Calculated properties

Crystal  Space group  Case  Functional  Remark  Result  lab value
trigonal BaSr2TiSn2O9  #156  -  SevenNet-l3i5 (machine-learned potential)  -  GH 87.76 GPa; polycrystalline Young's modulus (Hill) 220.2 GPa; maximum phonon frequency at Γ (simulation cell) 759.2 cm^-1; Poisson's ratio (Voigt–Reuss–Hill average) 0.254; longitudinal acoustic velocity (polycrystalline average) 6.645 km/s; speed of sound (shear waves, polycrystal) 3.814 km/s  -
alpha-NaFeO2-type SrHfN2  -  -  DFT (PBEsol)  -  C33 365.2 GPa; C44 113.1 GPa; Poisson's ratio (Voigt–Reuss–Hill average) 0.208; longitudinal acoustic velocity (polycrystalline average) 6.191 km/s; speed of sound (shear waves, polycrystal) 3.760 km/s; elastic Debye temperature θD 513.7 K  -
orthorhombic ordered Ga0.8Al0.2P0.6As0.4  #44  -  DFT (LDA)  -  atomic volume 21 Å3/atom  -
orthorhombic Sr2Ag2AsPO8  #38  [010] axis strained uniaxially by +2%  DFT (PBEsol)  -  low-frequency dielectric constant 10  -
tetragonal VRuIr6  #123  -  MACE-MPA-0 (machine-learned potential)  -  formation energy per atom -0.2 eV/atom  -
BiIn2SbTe6  Pm  +3% biaxial strain in the (001) plane  rVV10  -  mean density of states in a window of roughly ±0.2 eV centred on EF 0.171 states/eV per atom; strain energy Es 9.203 meV/atom; average of the two in-plane principal stresses (tension taken as positive) 1.370 GPa  -
rhombohedral Sr3Zn3BiAs2H3  #146  -  DFT (PBEsol)  -  formation energy per atom -0.7 eV/atom  -
Ti4N  Cmmm  -  HISS  without LO-TO splitting  maximum zone-center phonon frequency (no LO-TO splitting) 608 cm^-1  -
trigonal HfNb2Au9  #164  fixed Nb2VAu9 cell  DFT (PBEsol)  -  calculated bandgap 0.0 eV  -
tetragonal BaNi2Sn2O7  #139  -  DFT (LDA)  not the ground state  net magnetic moment μ 0.3 Bohr magnetons per atom  -
rhombohedral ordered AlSb0.75As0.25  #166  at 3 GPa  DFT (PBEsol)  -  atomic volume 21 Å3/atom  -
rhombohedral CdCN2  #166  -  MN12-SX  -  calculated minimum direct band gap 3.298 eV  -
hexagonal Al2O3  #194  -  DFT (PBEsol)  -  softest optical mode frequency at q = 0 (negative if unstable) 154.0 cm^-1; orientation-averaged phonon thermal conductivity at 300 K 15.87 W/m-K; phonon thermal conductivity κph in the plane normal to c at 300 K 15.45 W/m-K; phonon thermal conductivity along the c-axis at 300 K 16.73 W/m-K; directionally averaged lattice thermal conductivity at 300 K without isotope scattering 15.89 W/m-K  Al2O3 (corundum, R-3c): thermal conductivity 0.3 W/(cm K) (in the basal plane, 298 K), thermal conductivity 38.9 W/(m K) (along c, 298 K); Al2O3 (phase not stated): thermal conductivity 0.35 W/(cm K) (ceramic, 99.7 grade)
monoclinic Ba4SrAu2S7O  #8  (100) in-plane biaxial strain of +3%  hybrid DFT (HSE06)  -  softest optical mode frequency at q = 0 (negative if unstable) 44.11 cm^-1  -
Al6AsSb5  P3m1  -  PBEsol+SOC  -  calculated minimum direct band gap 0.223 eV  -
tetragonal ordered Sc0.5Al0.5N  #115  at 2 GPa  PET-MAD-S 1.6 (machine-learned potential)  -  atomic volume 12 Å3/atom  -
PbSiO4  P2221  -  DFT (PBEsol)  -  atomic volume 18 Å3/atom  -
tetragonal HfTe  #109  -  vdW-DF3-opt1  -  atomic volume 23 Å3/atom  -
trigonal ordered Ba0.5Ca0.5AgZn  #164  -  r²SCAN+SOC  -  mean density of states in a window of roughly ±0.2 eV centred on EF 0.601 states/eV per atom  -
rhombohedral ordered Ge0.4Sn0.6  #160  -  DFT (PBEsol)  -  C44 24.35 GPa; Poisson's ratio (Voigt–Reuss–Hill average) 0.280; estimated Vickers hardness (empirical correlation) 3.830 GPa; longitudinal acoustic velocity (polycrystalline average) 3.861 km/s; speed of sound (shear waves, polycrystal) 2.134 km/s; elastic Debye temperature θD 228.1 K  -
AgRhS2  R-3m  -  DFT (PBEsol)  -  C13 82.93 GPa; C33 265.2 GPa; C44 10.41 GPa; Poisson's ratio (Voigt–Reuss–Hill average) 0.386  -
tetragonal InHCl  #139  at 4 GPa  DFT (LDA)  -  atomic volume 18 Å3/atom  -
BeCu2SiTe4  I-4  -  DFT (PBEsol)  -  C13 48.26 GPa; C33 88.43 GPa; C44 41.46 GPa; Poisson's ratio (Voigt–Reuss–Hill average) 0.282; longitudinal acoustic velocity (polycrystalline average) 4.264 km/s; speed of sound (shear waves, polycrystal) 2.348 km/s  -
orthorhombic BeZnSe2  #26  -  PET-MAD-S 1.6 (machine-learned potential)  -  orientation-averaged phonon thermal conductivity at 300 K 18.36 W/m-K; directionally averaged lattice thermal conductivity at 300 K without isotope scattering 20.04 W/m-K  -
tetragonal NaAgGa2S4  #82  -  r²SCAN+rVV10  -  electron band mass 0.22 m_e  -
orthorhombic BaTiF6  #67  -  hybrid DFT (HSE06)  -  calculated bandgap 6.2 eV  -
tetragonal MgSc2Pd3  #123  [110] axis strained uniaxially by +1.2%  DFT (r2SCAN)  -  atomic volume 17 Å3/atom  -
hexagonal Ti4GePN2  #187  -  DFT (r2SCAN)  -  phonon-limited in-plane resistivity ρab at 300 K 19.72 μΩ-cm; phonon contribution to the c-axis resistivity at 300 K 47.14 μΩ-cm; λe-ph 0.344; mean free path of electrons at 300 K 6.757 nm  -
tetragonal ordered Ga0.2Al0.8P0.4As0.6  #119  [110] axis strained uniaxially by +0.75%  LAK  -  atomic volume 23 Å3/atom  -
tetragonal Nb2PtCu  #139  -  hybrid DFT (HSE06)  without LO-TO splitting  maximum zone-center phonon frequency (no LO-TO splitting) 250 cm^-1  -
tetragonal Rb2CuF5  #123  -  r²SCAN+rVV10  not the ground state; doubtful: the gap is so narrow that the bands may be crossed or inverted  calculated bandgap 0.1 eV  -
Hf2SiGe3N8  C2/m  -  DFT (r2SCAN)  -  directional harmonic mean hole mass ⟨1/mh*⟩⁻¹ 0.466 m_e; energy of mixing ΔE_mix (reference states: Si3Ge3N8 and Hf3Ge3N8, both in space group R-3m) 113.4 meV/atom  -